Calculated properties

crystal; case; method; remark; result
bare TiN(100); "reaction MoOCl4 → MoOCl3* + Cl* at a full inhibitor layer of 3-hexyne (bound by hexyne → C6H9* + ½ H2; 2.8 per nm²), less one molecule per cell,, 1.78 nm² cell, gas at 10 Pa"; transition-state theory on rev-vdW-DF2//r2SCAN+rVV10; "not checked against measurements; its electronic state is in doubt; the product can fall back, so it assumes a further step that takes 1 s; with estimated vibrations"; "log10 of the net rate per site in s⁻¹, ignoring competing reactions (250 °C) -3.7; log10 of the net rate per site in s⁻¹, ignoring competing reactions (400 °C) -2.7; log10 of the net rate per site in s⁻¹, ignoring competing reactions (550 °C) -2.1"
amorphous Si3N4 with 4.3 NH2 and 4.3 NH per nm²; "reaction N-H* + HfCl4 → N-HfCl3* + HCl at a full inhibitor layer of pinacolborane (bound by HBpin + H* → BC6H12O2* + H2; 1.7 per nm²), less one molecule per cell,, 1.16 nm² cell, gas at 10 Pa"; transition-state theory on HSE06-D3(BJ)//r2SCAN+rVV10; "not checked against measurements; its edge-sharing tetrahedra may be unusually reactive; one patch of a glass that a learned potential made; the slab has a lower form; with estimated vibrations"; "log10 of the net rate per site in s⁻¹, ignoring competing reactions (150 °C) 1.5; log10 of the net rate per site in s⁻¹, ignoring competing reactions (250 °C) 3.9; log10 of the net rate per site in s⁻¹, ignoring competing reactions (350 °C) 4.1"
bare copper(111); "reaction Hf(OiPr)4 → C12H27HfO4* + H* (by C-H scission; Hf(OiPr)4 = tetraisopropoxohafnium) at a full inhibitor layer of acetylacetone (enol) (bound by Hacac → C5H7O2* + ½ H2; 2.7 per nm²), A = 1.48 nm², P = 10 Pa"; transition-state theory on r2SCAN+rVV10; "not checked against measurements; a product has no bond to the surface, and might desorb; an unconfirmed saddle; assumes that the H is carried off; the inhibitors move aside, over an unknown barrier; with estimated vibrations"; "log10 of the net rate per site in s⁻¹, ignoring competing reactions (150 °C) -2.3; log10 of the net rate per site in s⁻¹, ignoring competing reactions (250 °C) -2.6; log10 of the net rate per site in s⁻¹, ignoring competing reactions (350 °C) -2.7"
bare cobalt(0001); "reaction MoCl5 → MoCl4* + Cl* at a full inhibitor layer of butanal (bound by butanal → C4H7O* + ½ H2; 6.1 per nm²), less one molecule per cell,, A = 1.47 nm², P = 10 Pa"; transition-state theory on optB88-vdW//r2SCAN+rVV10; "not checked against measurements; a higher saddle may lie on the way; its electronic state is in doubt; no saddle was found; the adsorbed precursor is ionized, so this holds only at about one per cell; the inhibitors move aside, over an unknown barrier; the product can fall back, so it assumes a further step that takes 1 s; the products lie above the transition state; the rate leaves out the wait in a deeper state, so may be far too fast; the reference layer relaxed to a lower form; with estimated vibrations"; "log10 of the net rate per site in s⁻¹, ignoring competing reactions (250 °C) -3.2; log10 of the net rate per site in s⁻¹, ignoring competing reactions (400 °C) -5.6; log10 of the net rate per site in s⁻¹, ignoring competing reactions (550 °C) -7.1"